Calculated properties

1. ordered SrZr0.5Hf0.5O3 (P4/mmm, tetragonal): SevenNet-0 (machine-learned potential) V/N 14 Å^3/atom
2. C2Ge2Si3Ta (P3m1, trigonal): rVV10 ΔE_f 0.2 eV/atom